Computed values

Q: What does optB88-vdW//rev-vdW-DF2 give for the dissociation of adsorbed Al(CH$_3$)$_2$Cl into adsorbed Al(CH$_3$)$_2$ and Cl on the Al/Ru-terminated RuAl(110) surface (remark: the same calculation in rev-vdW-DF2 missed its lab check; it probably has a faster way to split; no saddle, as the path falls straight to the products)?
A: The E$_{max}$(proposed path) − E(adsorbed reactant) is 0.01 eV and the barrier along the proposed path, relative to the gas-phase reactant is -1.88 eV.

Task: estimate the DD-PBE0 on HSE06 geometries result for a lithium–vacancy defect pair (Li$_{Mg}$–V$_{O}$) in MgO (magnesia) (charge 0, spin 1/2, about C4v symmetry, nucleus: Mg with 5 O at 2.03 to 2.09 Å, with the most spin) (remark: the isotropic part lacks core polarization).
Answer: ²⁵Mg isotropic hyperfine coupling constant -16.1 MHz and anisotropic ²⁵Mg hyperfine coupling constant b (A∥ = a + 2b) -1.77 MHz

Task: estimate the DD-r2SCAN result for a zinc–lithium defect pair (Zn$_{Ga}$–Li$_{i}$) in β-gallium(III) oxide (space group C2/m) (in its lowest form at each charge) (remark: not checked against measurements).
Answer: lowest eigenvalue of the elastic dipole tensor in charge state 0 (positive for lattice expansion) 4.2 eV, second-largest principal component of the elastic dipole tensor for charge state 0 (positive if the defect expands the lattice) 8.7 eV and maximum eigenvalue of the elastic dipole tensor P$_{ij}$ for q = 0 (positive = expansive) 15.9 eV

Task: estimate the r²SCAN result for lanthanum substituting for molybdenum in MoN (molybdenum mononitride) (space group Pnma) (rich limits set by the pure elements or spontaneous vacancies, ignoring other compounds) (remark: not checked against measurements; the perfect host can distort, which makes this less sure).
Answer: La impurity formation energy in the Mo-rich limit, referenced to bulk La 1.93 eV and La impurity formation energy in the N-rich limit, referenced to bulk La 0.91 eV

Task: estimate the r2SCAN molecular dynamics result for one impact of a neutral 50 eV Ar atom on β-Si$_3$N$_4$ (0001) face with 6.0 NH$_2$/nm² plus 6.0 NH/nm², after 4.0/nm² of the NH$_2$ were swapped for F (incident along the normal, aimed at a point 0.1 Å from the highest Si atom, on a line that passes 0.54 Å from H 0.8 Å above the top and 0.95 Å from N at the top, slab at 0 K, depths below the host's highest atom, negative above it) (remark: one trajectory, not a mean).
Answer: slab KE at t = 0.8 fs 0.00 eV, slab KE at t = 5 fs 0.00 eV, slab KE at t = 9.2 fs 0.02 eV, slab KE at t = 13.4 fs 0.85 eV, slab KE at t = 18 fs 6.40 eV and slab KE at t = 23.3 fs 13.91 eV

Task: estimate the r²SCAN result for a Zn atom (bonded to 4 O; 3.86 Å from the defect) at an O vacancy (charge 0; the missing O was bonded to 3 Zn; nearest metals Zn at 1.5 Å, Zn at 1.7 Å, Zn at 1.7 Å, Zn at 2.9 Å and Zn at 3.2 Å) in a-In-Zn-O (cation ratio In:Zn = 1:2) (remark: such values missed their lab check; a learned potential made the glass).
Answer: nuclear quadrupole coupling constant C_Q of ⁶⁷Zn 15.6 MHz and quadrupolar asymmetry 0.78

Task: estimate the r²SCAN result for the complex of an interstitial N atom and a substitutional P_Ru defect in Ru (ruthenium metal) (space group P6$_3$/mmc) (96-site supercell).
Answer: N–P distance in the lowest-energy configuration found 1.67 angstrom

Task: estimate the DD-PBE0 on HSE06 geometries result for silicon substituting for lanthanum in hexagonal lanthana (charge 0, spin 1/2, about Cs symmetry, nucleus: La with 7 O at 2.35 to 2.76 Å, 4.06 Å from the atom with the most spin, mean of 2 alike) (remark: this charge is never the stable one; probably depends on the cell's size).
Answer: spin-up minus spin-down electron count in the atom's Voronoi cell 0.003 electrons

Task: estimate the DD-PBE0 on HSE06 geometries result for sulfur substituting for oxygen in HfZrO$_4$ (HZO) (space group Pc) (polar orthorhombic phase, Hf and Zr in alternate (001) planes, charge +3, spin 1/2, on the O site with 2 Hf and 1 Zr at a mean 2.11 Å, about C1 symmetry, nucleus: O with 2 Hf at 2.11 to 2.43 Å and 2 Zr at 2.24 to 2.27 Å, 2.54 Å from the atom with the most spin) (remark: this charge is never the stable one).
Answer: ¹⁷O isotropic hyperfine coupling constant -7.88 MHz, anisotropic part b of the ¹⁷O hyperfine interaction (A∥ = a$_{iso}$ + 2b) -4.16 MHz, ¹⁷O quadrupolar coupling constant C$_Q$ -1.16 MHz and spin-up minus spin-down electron count in the atom's Voronoi cell 0.024 electrons

Q: What does GGA-PBEsol give for the band of the umbrella of CH3 bonded to O (2 modes per cell) at the reacting site after the step O-Hf(OMe)3* → O-HfH(OMe)2* + H2C=O (earlier: Hf(OMe)4 monomer binds at O-H and loses OMe as MeOH) on α-cristobalite SiO$_2$(101) surface with 4.9 single silanol groups per nm² (1.6 nm² cell) (remark: not checked against measurements; another conformer than in r2SCAN+rVV10; the product may have lower forms)?
A: The absolute IR intensity A per cell (E-field perpendicular to the surface) is 3.2 km/mol.

Task: estimate the RPBE ΔSCF on r2SCAN+rVV10 geometries result for a Nb atom (in Cl4Nb; bonded to 4 Cl, and to O and 2 Ir of the surface) of reacted NbCl5 (split into Cl4Nb (on Ir and O) and Cl (on Ir)) on Ir(111)-(2×2)-O (θ = 1/4, fcc sites) (coverage 0.98 per nm²) (remark: not checked against measurements; other products may be lower; less sure for a transition metal in a compound).
Answer: E$_B$(Nb 3d5/2) + Φ(adsorbate-free surface) − E$_B$(Nb 3d5/2 of Nb bonded to 5 Cl in gas-phase NbCl$_5$) -3.98 eV

Task: estimate the RPBE//rev-vdW-DF2 result for the reaction Al(CH3)3Cl* → Al(CH3)2Cl* + CH3* on Ni(111) (remark: this method puts whole depositions too far uphill; a bond is so stretched that an adsorbate may be little more than its pieces; a pose with a barely broken bond is lower).
Answer: Δ$_r$E for separately adsorbed species -0.33 eV

Task: estimate the r2SCAN ΔSCF on r2SCAN+rVV10 geometries result for an N atom (bonded to 2 C and Sn; N-C 1.44 to 1.45 Å, N-Sn 2.03 Å; one of 2 alike) of intact adsorbed Sn(NMe2)4 on clean TiN(100) (coverage 0.86 per nm²) (remark: not checked against measurements; at best metastable, as a reacted form is lower).
Answer: ΔE$_B$(N 1s), initial-state part (vs. N bound to 2 C and Sn in gas-phase Sn(NMe2)4, adsorbate-free surface WF added) 0.75 eV

Task: estimate the TASK result for a C vacancy near the interface of SiO2 on 4H-SiC(1-100) (1.2 Å into the 4H-SiC from interface 2, at a site bonded to 4 Si) (remark: one site in one model; not converged with the cell's size; the same calculation in HSE06 missed its lab check).
Answer: E(+2/0) − E$_V$ in terms of the 4H-SiC valence band edge 1.32 eV

Task: estimate the rev-vdW-DF2//r2SCAN+rVV10 result for the etch step SOCl2(g) → Cl (on 1 Sn) + SOCl (on 1 O and 1 Sn) (SOCl2 breaking its S-Cl bond) on pristine rutile SnO$_2$(110) (1.29 nm² cell) (remark: not checked against measurements; sensitive to the slab's thickness).
Answer: product energy relative to the separated reactants -2.40 eV

Task: estimate the PBE0-D3(BJ)/SMD//B3LYP-D4 result for Si–O bond cleavage in Si(OH)F$_2$-OSiH$_3$ (a cluster model of SiO$_2$) by HF in aqueous solution (1 further explicit water, etchant at 1 mol/L, associative path) (remark: this method missed its lab check).
Answer: Gibbs energy ΔG at 25 °C of the third intermediate (an adduct) referenced to infinitely separated reactants 30.6 kJ/mol and free energy of the product complex with respect to the isolated reactants at 25 °C 23.1 kJ/mol